When the gas-phase reaction GaHEt2 → GaEt2 + H is calculated with PBE0-D3(BJ), the interatomic distance from gallium to the hydrogen atom of the leaving ligand in the reactant is 1.568 angstrom, the total Wiberg-Mayer bond index to the leaving ligand is 0.92, the relaxed force constant (1/compliance constant) of the scissile bond is 212 N/m, the net Bader charge on the leaving group in the reactant is -0.42 e and the bond snapping energy (electronic, unrelaxed fragments) is 337 kJ mol⁻¹.